Calculated properties

- Sc5Fe intermetallic in C2/m, (100) face, 15.3 Å film: DFT (r2SCAN) work function 3.10 eV
- ordered In0.2Al0.8P0.2Sb0.8 in I-4, (100) face, 4.8 Å film: hybrid DFT (HSE06) (remark: doubtful) work function 5.09 eV